Simulation summary

rhombohedral RbBiCo$_{2}$O$_{6}$ in R$\bar{3}$
functional: r2SCAN, with faces that PET-OMat relaxed and DFT didn't
energy of formation for a particle size of 5 nm, from surface slabs optimised solely by an ML potential: -1.251 eV per atom

CsCl-type ThTe, face: (1 0 0)
functional: r2SCAN, with faces that PET-OMat relaxed and DFT didn't
energy of formation for a particle size of 5 nm, from surface slabs optimised solely by an ML potential: -1.090 eV per atom

tetragonal AcPaO$_{4}$ in I4$_{1}$/a
functional: r2SCAN, with faces that PET-OMat relaxed and DFT didn't
energy of formation for a particle size of 5 nm, from surface slabs optimised solely by an ML potential: -3.822 eV per atom

trigonal Li$_{2}$RhIr in P$\bar{3}$m1, face: (0 0 1)
functional: r2SCAN, with faces that PET-OMat relaxed and DFT didn't
energy of formation for a particle size of 5 nm, from surface slabs optimised solely by an ML potential: -0.056 eV per atom

tetragonal NpOSe in P4/nmm, face: (0 0 1)
functional: r2SCAN, with faces that PET-OMat relaxed and DFT didn't
energy of formation for a particle size of 5 nm, from surface slabs optimised solely by an ML potential: -2.668 eV per atom

tetragonal CsTl$_{2}$TaTe$_{4}$ in I$\bar{4}$2m, face: (0 0 1)
functional: r2SCAN+rVV10, with faces that PET-OMat relaxed and DFT didn't
energy of formation for a particle size of 5 nm, from surface slabs optimised solely by an ML potential: -0.557 eV per atom

trigonal Th$_{2}$N$_{2}$Se in P$\bar{3}$m1
functional: r2SCAN, with faces that PET-OMat relaxed and DFT didn't
energy of formation for a particle size of 5 nm, from surface slabs optimised solely by an ML potential: -2.070 eV per atom

B2 LiMg in Pm-3m, face: (1 0 0)
functional: r2SCAN+rVV10, with faces that PET-OMat relaxed and DFT didn't
energy of formation for a particle size of 5 nm, from surface slabs optimised solely by an ML potential: 0.046 eV per atom